{"formula": "monocation [Mg(HSO₄)(H₂O)₅]⁺ in water solution", "case": "octahedral, singlet, ligand bound by 1 sulfuryl O, protonated at sulfuryl O; ligand, in any protonation state: sulfate", "xc": "ωB97M-V/SMD//B3LYP-D4 with no outer waters", "Wiberg bond order from Mg to the ligand's sulfuryl O": 0.10, "lowest Wiberg bond order from Mg to water": 0.08, "highest Wiberg bond order from Mg to water": 0.10}